Computed values

At the MACE-MPA-0 (machine-learned potential) level, the point defect P_Si (site 1 of 4) in TiSi4TaC6 [P3m1] (1 out of 16) shows a substitution energy of 0.69 eV.
According to SCAN+rVV10, the point defect Va_Sr^× (next to 6 Au, 3 Ga and 3 Mg) in Sr-Mg-Au-Ga compound Sr3Mg2Au4Ga2 [P-3m1] (relative to the pure elements, supercell of 44 atoms) (remark: doubtful: it includes the strain energy of another functional's geometry) has a defect formation energy of 3.14 eV.
At the SevenNet-0+D3(BJ) (machine-learned potential) level, a sheet of rhombohedral Bi2Te3 [R-3m] (1 layer) shows a cleavage energy of 0.42 J/m².
At the PBEsol level, a (001)-oriented surface of magnesium iridium oxide MgIr2O6 [P4_2/mnm] (film thickness 9.3 Å) shows a work function of 5.70 eV.
At the PET-OMAD-S (machine-learned potential) level, the titanium tantalum carbide Ti4Ta2C5 [C2/m] shows a bulk modulus of 209 GPa.
According to HSE06, a (100)-oriented film of Mn-Co-Sn compound MnCoSn4 (~10 Å thick) has a density of states within about 0.2 eV of the Fermi level of 0.373 states/eV per atom, a spin polarisation near the Fermi level of -14.92 % and a largest spin moment on one atom of 4.100 μB.
At the HSE06 level, P substituting for N in Lu2C3N6 [R32] (1 in 24) shows a computed widest gap near the Fermi level of 4.053 eV and a computed gap between filled and empty levels of 4.053 eV.
At the r²SCAN level, a (010)-oriented surface of strontium calcium oxide Sr5CaO6 [C2/m] (film thickness 5.4 Å) shows a computed band gap of 1.45 eV.
At the HSE06 level, Zn6SSe2Te3 [P3m1] shows a computed widest gap near the Fermi level of 1.417 eV and a computed gap between filled and empty levels of 1.417 eV.
According to BEEF-vdW, the point defect Ag_Au in barium gold zinc germanide BaAuZn2Ge [I4mm] (1 out of 5) has a density of states within about 0.4 eV of the Fermi level of 0.404 states/eV per atom.
According to SevenNet-0 (machine-learned potential), a (110)-oriented surface of CrCo2Ge Heusler alloy (film thickness 4.0 Å) has a surface energy of 1.77 J/m².
According to HISS, the point defect Ba_La in LaGe2TaO8 [I-4] (1 out of 4) (remark: doubtful: the run may have ended in a false, metastable or unconverged electronic or spin state) has a computed widest gap near the Fermi level of 3.657 eV and a computed gap between filled and empty levels of 0.000 eV.
According to r2SCAN+rVV10, the tin selenide Sn3Se4 [R-3m] has an energy of formation of -0.42 eV per atom.
At the PET-OMat-S (machine-learned potential) level, a neutral W vacancy in Ti2WNi [P4/mmm] (32-atom cell, from the pure elements) shows a defect formation energy of 1.78 eV.
According to PBEsol, a (11-20)-oriented surface of HfTi3As2P2 [P3m1] (film thickness 7.1 Å) has a density of states within about 0.2 eV of the Fermi level of 0.756 states/eV per atom.
According to r²SCAN, the point defect K_La in calcium lanthanum selenide CaLaSe2 [P4/mmm] (6.25% K-doped) has a density of states within about 0.4 eV of the Fermi level of 0.357 states/eV per atom.
At the HSEsol level, the point defect Va_V^× (site 2 of 3) in TiV3C2P2 [P3m1] (periodic cell with 32 atoms) shows a density of states within about 0.4 eV of the Fermi level of 0.292 states/eV per atom.
At the PBEsol level, Ba2N2At [P-1] shows a density of states within about 0.4 eV of the Fermi level of 0.405 states/eV per atom.
According to r2SCAN+D3(BJ)-ATM, Sc3Cu [Pnma] has a volume of 20.5 Å³ per atom.
At the PBEsol level, the rubidium magnesium gold telluride RbMgAuTe2 [Cmme] shows a volume of 32.9 Å³ per atom.
At the r²SCAN level, a (010)-oriented surface of lithium niobium oxide Li2NbO3 [C2/m] (film thickness 13.2 Å) shows a surface energy of 1.77 J/m².
At the r2SCAN+D3(BJ)-ATM level, a (11-20)-oriented surface of magnesium cadmium zinc selenide Mg2CdZnSe4 [P3m1] (film thickness 6.3 Å) (remark: doubtful: it includes the strain energy of another functional's geometry) shows a surface energy of 0.52 J/m².
According to DD-r2SCANH, the lutetium zirconium titanium oxide Lu2ZrTiO7 [Imma] has an onset of strong absorption (10 per μm) of 5.280 eV, a reflectance at 589 nm of 12.64 %, a refractive index at 589 nm of 2.103, an extinction coefficient at 589 nm of 0.000, a refractive index at 193 nm of 2.368 and an extinction coefficient at 193 nm of 0.711.
According to M08-HX, the lithium calcium silver chloride LiCa2AgCl6 [R3] has a computed widest gap near the Fermi level of 7.842 eV and a computed gap between filled and empty levels of 7.842 eV.